Computed values

Crystal & System & Theory & Remark & Initial-state ΔBE(O 1s) vs. the O mean in the defect-free film [eV] & Defect-induced initial-state shift in the O 1s binding energy of the same atom [eV] \\
\hline
amorphous Ga-Zn-O with Ga:Zn = 5:1 & O atom (bonded to 2 Ga; to 3 Ga without the defect; 2.68 Å from the defect) at an O vacancy holding one H (charge +1; as H on metal; the missing O was bonded to 3 Ga; nearest metals Ga at 1.8 Å, Ga at 2.3 Å, Ga at 3.1 Å, Zn at 3.1 Å and Ga at 3.5 Å) & DFT (r2SCAN) & not checked against measurements; a learned potential made the glass; without the cell's charged background, about 0.2 eV higher per unit of positive charge; with the core hole its sign may differ & -0.57 & -0.22 \\
amorphous InGaZnO$_{4}$ generated with a cooling rate of 3 K/ps & O atom (bonded to 2 In, 1 Ga and 1 Zn; 3.96 Å from the defect) at interstitial H (charge -1; as a hydroxyl; nearest metals Zn at 2.5 Å, In at 2.6 Å, In at 2.7 Å, In at 2.7 Å and In at 2.7 Å) & DFT (r2SCAN) & not checked against measurements; a learned potential made the glass; metals trap two of the electrons, and in HSE06 such forms are almost never as stable as charge +1; includes a lasting rearrangement of the glass; without the cell's charged background, about 0.2 eV higher per unit of positive charge; with the core hole its sign may differ & -0.09 & -0.15 \\
amorphous In-Ga-Zn oxide (In:Ga:Zn = 1:3:6) & O atom (bonded to 1 Ga and 2 Zn; 3.88 Å from the defect) at interstitial H (charge -1; as H on metal; nearest metals Zn at 1.6 Å, Zn at 1.8 Å, Ga at 2.5 Å, Zn at 3.1 Å and In at 3.2 Å) & DFT (r2SCAN) & not checked against measurements; a learned potential made the glass; usually not the lowest form at this charge; without the cell's charged background, about 0.2 eV higher per unit of positive charge; with the core hole its sign may differ & -0.48 & 0.07 \\
amorphous Ga-Zn-O with Ga:Zn = 1:2 & O atom (bonded to 1 Ga and 2 Zn; 3.30 Å from the defect) at an O vacancy (charge +2; the missing O was bonded to 4 Zn; nearest metals Zn at 2.2 Å, Zn at 2.6 Å, Zn at 2.8 Å, Ga at 3.1 Å and Zn at 3.3 Å) & DFT (r2SCAN) & not checked against measurements; a learned potential made the glass; includes a lasting rearrangement of the glass; without the cell's charged background, about 0.2 eV higher per unit of positive charge; with the core hole its sign may differ & 0.24 & 0.24 \\